First-principles data

We ran PBE0-D3(BJ) on gaseous CH3C(O)CHCCH2 and found that its minimum C–H bond length is 1.080 Å, its upper end of the C-H bond length range is 1.09 Å, its d_min(C-C) is 1.300 Å, its maximum C-C bond length is 1.50 Å and its C-O bond length is 1.21 Å.
We ran PBE0-D3(BJ) on gaseous CH3CH(CH3)NC(CH3)NC(CH3)CH3 and found that its minimum C–H bond length is 1.090 Å, its upper end of the C-H bond length range is 1.10 Å, its d_min(C-C) is 1.500 Å, its maximum C-C bond length is 1.52 Å, its minimum C–N bond length is 1.270 Å and its upper end of the C-N bond length range is 1.45 Å.
When gaseous CH3NHCCH is calculated with PBE0-D3(BJ), the minimum C–H bond length is 1.060 Å, the upper end of the C-H bond length range is 1.09 Å, the C-C distance is 1.20 Å, the minimum C–N bond length is 1.340 Å, the upper end of the C-N bond length range is 1.45 Å and the N-H bond length is 1.01 Å.
When gaseous cyclo[C(CH3)(SiCl3)CHCHCHCH] is calculated with PBE0-D3(BJ), the minimum C–H bond length is 1.080 Å, the upper end of the C-H bond length range is 1.09 Å, the d_min(C-C) is 1.350 Å, the maximum C-C bond length is 1.53 Å, the Si-C bond length is 1.89 Å and the minimum Si–Cl bond length is 2.030 Å.
When gaseous cyclo[C(CCH)CHCHCHCHCH] is calculated with PBE0-D3(BJ), the minimum C–H bond length is 1.060 Å, the upper end of the C-H bond length range is 1.08 Å, the d_min(C-C) is 1.200 Å and the maximum C-C bond length is 1.42 Å.
We ran ωB97X-D3(BJ) on gaseous CH2ClBr⁻ (doublet, in loosely held pieces, anion of: bromochloromethane) and found that its smallest C–H separation is 1.087 Å, its C–Cl distance is 1.708 Å and its C–Br distance is 3.655 Å.
We ran PBE0-D3(BJ) on gaseous cyclo[C(CH2CH3)CH2CH2CH2CH] and found that its minimum C–H bond length is 1.080 Å, its upper end of the C-H bond length range is 1.10 Å, its d_min(C-C) is 1.330 Å and its maximum C-C bond length is 1.54 Å.
We ran ωB97X-D3(BJ) on gaseous dmap⁺ (singlet, rearranged, cation of: 1-dimethylamino-2-propoxyl radical) and found that its smallest C–H separation is 1.093 Å, its shortest C-C distance is 1.523 Å, its smallest C–O separation is 1.421 Å and its smallest C–N separation is 1.272 Å.
When gaseous cyclo[C(CHCH3)CHCHCHCH] is calculated with PBE0-D3(BJ), the minimum C–H bond length is 1.080 Å, the upper end of the C-H bond length range is 1.09 Å, the d_min(C-C) is 1.340 Å and the maximum C-C bond length is 1.48 Å.
When gaseous NHEt⁺ (singlet, rearranged, cation of: ethylaminyl radical) is calculated with ωB97X-D3(BJ), the smallest C–H separation is 1.089 Å, the interatomic distance d(C-C) is 1.469 Å, the smallest C–N separation is 1.282 Å and the smallest N–H separation is 1.015 Å.
When gaseous CH2Br2⁺ (doublet, rearranged, cation of: dibromomethane) is calculated with ωB97X-D3(BJ), the smallest C–H separation is 1.085 Å and the smallest C–Br separation is 1.918 Å.